Calculated properties

PET-OMat-S (machine-learned potential) run on In3Ga2P3Sb2 (Cm), neutral P-on-Ga antisite (site 2 of 2), 30-atom cell, from the pure elements finished: formation energy = 1.88 eV
DFT-r2SCAN run on zinc-blende SiGe (F-43m), neutral Ge vacancy, 32-atom cell, Ge-rich finished: formation energy = 4.11 eV
PET-OMAD-S (machine-learned potential) run on intermetallic TiTaAl6 (Cmmm, orthorhombic), neutral V(Al) (site 3 of 3), pure-element reservoirs, 32-atom supercell finished: formation energy = 2.00 eV
MACE-MPA-0 (machine-learned potential) run on Hf5Ga3 (P63/mcm), neutral Ga interstitial, 32-atom cell, Ga-rich finished: formation energy = -0.16 eV
DFT-r2SCAN run on HfZrTiN3 (P3m1), neutral B interstitial, 24-atom cell, from the pure elements finished: formation energy = 6.17 eV
DFT-PBEsol run on LaYO3 (P3m1), neutral O vacancy (12-fold site), 30-atom cell, from the pure elements (remark: doubtful: it includes the strain energy of another functional's geometry) finished: formation energy = 6.24 eV
DFT-PBE run on GeSi3 (P3m1, trigonal), neutral V(Si) (next to 3 Ge and 1 Si), in-plane strain: -1.5% biaxial, plane: (0001), cell size: 36 atoms, μ_Si at the Si-rich limit finished: formation energy = 2.27 eV
DFT-r2SCAN run on Ga4Al2P5N (C2, monoclinic), neutral Ga(i), pure-element reservoirs, 36-atom supercell finished: formation energy = 3.58 eV